Computed values

* In4AlP4As in I-4m2: optPBE-vdW (remark: doubtful: it includes the strain energy of another functional's geometry) formation energy from the elements -0.29 eV atom⁻¹
* GeSbY2(001) slab in #63, 8.2 Å film: DFT (LDA) density of states within about 0.2 eV of the Fermi energy 0.476 states/eV per atom